Simulation summary

According to WC, NaLi3H4 (Pm-3m) (remark: doubtful: it includes the strain energy of another functional's geometry) has an alloy formation enthalpy from the Fm-3m parent compounds LiH and NaH of 57.47 meV atom⁻¹.

According to PET-OMAD-S (machine-learned potential), trigonal WHfCN (P3m1) has an elastic stiffness constant C44 of 138.2 GPa, a Hill-averaged Poisson ratio of 0.249, a longitudinal wave velocity of the polycrystalline aggregate of 5.948 km/s, an aggregate shear-wave velocity VS of 3.439 km/s and a Debye temperature from elastic constants of 510.3 K.

According to HSE06@PBE, a neutral oxygen monovacancy (site 3 of 4) in orthorhombic Sn2GeSiO8 (Cmm2) (24-atom cell) has a calculated largest Eg near the Fermi energy of 2.518 eV and a calculated E_gap (HOMO-LUMO) of 2.518 eV.

According to LDA, the (0 0 1) facet of rock-salt scandium bismuthide (Fm-3m) (8.9 Å film) has a DOS near EF (about ±0.2 eV) of 0.225 states/eV per atom.

At the LDA level, the (10-10) facet of hcp yttrium (9.3 Å film) shows a DOS near EF (about ±0.2 eV) of 2.113 states/eV per atom.

According to SevenNet-l3i5 (machine-learned potential), orthorhombic SnFeMn2 (Ama2) has a G_Hill of 57.61 GPa, an aggregate Young's modulus Y (VRH) of 150.7 GPa, a Hill-averaged Poisson ratio of 0.308, a longitudinal wave velocity of the polycrystalline aggregate of 4.962 km/s, an aggregate shear-wave velocity VS of 2.612 km/s and a Debye temperature from elastic constants of 360.9 K.

According to PET-OMAD-S (machine-learned potential), tetragonal ordered Hf0.5Ti0.5N (P4/nmm) has a G_Hill of 148.9 GPa, an aggregate Young's modulus Y (VRH) of 372.0 GPa, an elastic stiffness constant C11 of 468.0 GPa, an elastic stiffness constant C12 of 213.9 GPa, an elastic stiffness constant C13 of 92.20 GPa and an elastic stiffness constant C33 of 500.7 GPa.

According to RPBE, the (11-20) facet of CuPt-ordered GaP0.5As0.5 (8.0 Å film) has an E_vac − E_CBM of 3.68 eV.

According to GGA-PBE, iron at the silicon position in hexagonal TaSiC2 (P63mc) (1 in 8) has a unit-cell edge length a of 3.240 Å, a lattice parameter c of 10.99 Å, a ⟨dNN⟩ (dopant site, 4-fold coordination) of 2.043 Å and a ΔV_atom/V_atom of 0.184 %.

According to revPBE, the (10-10) facet of trigonal lutetium fluoride (P-3m1) (6.7 Å film) has an ionization potential of 8.61 eV.

At the r²SCAN level, oxygen at the nitrogen position (site 2 of 4) in trigonal MoTiN2 (P3m1) (25% O) shows a degree of spin polarisation around EF of -4.69 % and a max. atomic spin moment ms of 0.158 μB.

According to GGA-PBE, a neutral indium monovacancy in rhombohedral AlInO3 (R3c) (40-atom cell) has an average outward relaxation of the first-neighbor shell around the defect of 0.140 Å and a maximum atomic displacement in the host lattice of 0.199 Å.